Computed values

crystal & space group & system & theory & remark & result \\
\hline
SbGa3S4Te2 & Cm & - & HSE06 & - & a-axis lattice constant 12.40 Å; b-axis length 7.197 Å; c 8.077 Å; ρ 4.225 g/cm³; average nearest-neighbour interatomic distance 2.376 Å; lattice parameter β (conventional cell) 128.8 degrees \\
MgFeCl6 & R-3 & spins alternating (10-10) planes & PBEsol & - & ρ 3.032 g/cm³; average nearest-neighbour interatomic distance 2.265 Å \\
Co₃Pd₂ & P3̄m1 & - & PBEsol & doubtful & E_MCA (positive: easy axis, negative: easy plane) 0.052 meV per atom; magnetocrystalline anisotropy energy per unit volume (positive values favor an easy axis) 0.684 MJ/m³ \\
Cu₅RuAl₆ & Cmmm & - & WC & - & V/N 13 Å^3/atom \\